Calculated properties

Crystal, System, Functional, Remark, Adsorption energy penalty vs. the clean surface (positive = weaker binding) [eV]
HI adsorbed on Mo(110) precovered with 5.3 I per nm², 1.12 nm² cell, r2SCAN+rVV10//rev-vdW-DF2, the same calculation in rev-vdW-DF2 missed its lab check on clean surfaces; an adsorbed state may be short-lived, 0.36